First-principles data

Rb2HPO4·2H2O (P21/c) by r2SCAN -> distance between the nearest hydrogen and oxygen atoms 0.98 Å, distance between the nearest phosphorus and oxygen atoms 1.53 Å, distance between the nearest rubidium and oxygen atoms 2.83 Å
Sc6Se5S (C2/m) by r2SCAN -> free-carrier plasma frequency 0.94 eV, RMS Fermi velocity 2.44 ×10⁵ m/s, electrical resistivity times electron MFP 150 ×10⁻¹⁶ Ω m², smallest intraband plasma frequency 0.78 eV, ωp,max 1.16 eV, product of bulk resistivity and mean free path (ρ0λ) along the optimal axis 105 ×10⁻¹⁶ Ω m²
AgCdBr3 (P21/m) by HSE06 -> calculated Eg 2.69 eV
LaPtAu (Imm2) by r2SCAN -> calculated Eg 0.00 eV